compound  symmetry  case  theory  remark  result
bare AlN(10-10) following hydrogen adsorption, 4.3 × 10¹⁴ cm⁻² H added  -  0.93 nm² cell  HSE06//r²SCAN+rVV10  -  E$_{HOMO}$ of the slab's top half (vs. vacuum level) -6.76 eV; E$_{LUMO}$ − E$_{vac}$ for the upper half of the slab -2.20 eV
the aqueous cleavage of the Si-N bond of Si(NHSiH3)2F-NHSiH3 (a cluster model of silicon nitride) by HF with HCl  -  3 further explicit waters, etchant at 1 mol/L, its parts already together, associative path  PBE0-D3(BJ)/SMD//B3LYP-D4  this method missed its lab check; ωB97M-V's Si-N barriers are far below those from measured etch rates  effective activation Gibbs energy at 25 °C (maximum rise above the lowest preceding minimum, reactants included) 42.6 kJ/mol; log10 k (Eyring, per bond, k in s⁻¹, 25 °C, 1 M preassociated etchant) 5.3
amorphous InGaO_x (In/Ga = 1/1)  -  O atom (bonded to 1 In and 2 Ga; 3.11 Å from the defect) at an O vacancy (charge 0; the missing O was bonded to 1 In and 3 Ga; nearest metals In at 1.5 Å, Ga at 1.6 Å, Ga at 2.7 Å, Ga at 2.7 Å and Ga at 3.1 Å)  LAK on r²SCAN geometries  such values missed their lab check; a learned potential made the glass; includes a lasting rearrangement of the glass  ¹⁷O QCC (C_Q) 3.92 MHz
monoclinic indium gallium zinc oxide  P2/m  tungsten-on-gallium substitution, Ga and Zn ordered in rows, charge +3, atom: Zn with 4 O at 1.91 to 2.10 Å, 3.4 Å from the defect  r²SCAN ΔSCF  such values missed their lab check, which had only other elements  Zn 2p XPS chemical shift relative to the defect-free host 1.28 eV; initial-state component of the zinc 2p XPS chemical shift, referenced to the defect-free host 1.36 eV; final-state relaxation contribution to the Zn 2p BE shift from the perfect-lattice value -0.08 eV
orthorhombic titanium disilicide  Fddd  C54 structure, axes b < a < c, in compression along [001], other stresses relaxed  DFT (r2SCAN)  -  relative volume change at 12% compressive strain -6.1 %; relative volume change at 14% compressive strain -6.3 %
amorphous In-Ga-Zn-O (In:Ga:Zn = 10:1:1)  -  Ga atom (bonded to 4 O; 2.69 Å from the defect) at interstitial H (charge +1; as a hydroxyl; nearest metals In at 2.6 Å, In at 2.6 Å, Ga at 2.7 Å, In at 3.1 Å and Zn at 3.2 Å)  LAK on r²SCAN geometries  such values missed their lab check; a learned potential made the glass  ⁷¹Ga quadrupolar coupling constant C_Q 10.0 MHz
single W atom on suspended graphene with a one-ring pore (six C atoms removed) and O substituted at its 6 rim sites  -  -  HSE06+rVV10 on r²SCAN+rVV10 geometries  the same calculation in r2SCAN+rVV10 missed its lab check  E$_{ads}$ at the most favorable site, referenced to the isolated atom, positive for binding 0.91 eV; transition-state energy for penetration relative to the free atom 0.23 eV; most favourable site energy, adatom on the perfect sheet taken as zero -0.36 eV; energy change from an adatom on the pristine sheet to the transition state for crossing the sheet 0.79 eV
cyclo[CH(O)CHCHCHCH] surface species on ruthenium (10-11)  -  -  rev-vdW-DF2  -  d(O_ads–Ru_surf), shortest 2.08 angstrom; d(C_ads–Ru_surf), shortest 2.13 angstrom; r(O–C) within the adsorbate 1.45 angstrom; maximum C-C bond length within the adsorbate 1.53 angstrom
gaseous Al(NiPr2)3  -  -  PBE0-D3(BJ)  -  Al-N bond distance, center to ligand 1.804 angstrom; partial charge on the central Al from IAO population analysis 1.10 e; net atomic charge of the central aluminum atom by Bader partitioning 2.44 e
dissociative attachment of a free electron to an isolated NiI molecule producing Ni and I⁻  -  -  CCSD(T)//ωB97X-D3(BJ)  not checked against measurements  0 K thermochemical limit for the reaction -0.06 eV
all-amorphous Al$_2$O$_3$-on-InGaZnO$_4$ stack  -  O atom (bonded to 3 Al at 1.78 to 1.89 Å; 2.9 Å from the defect's centre; 5.3 Å into the amorphous Al2O3 from the interface) at an O vacancy with added Cl (charge +1; 5.2 Å into the amorphous Al2O3 from the interface) in a stack  HSE06 ΔSCF  atoms' shifts narrowly missed their lab check; one small model of the interface; the band offset between the layers probably has the wrong sign  O 1s core-level shift with respect to the mean binding energy in the interior of a-InGaZnO$_4$ without the defect 1.27 eV
corundum (aluminium oxide)  -  yttrium–hydrogen complex (Y$_{Al}$–H$_{i}$), charge -1, C3 symmetry  PBEsol at r²SCAN's lattice  -  hydrogen–aluminum bond distance in the defect center 1.612 angstrom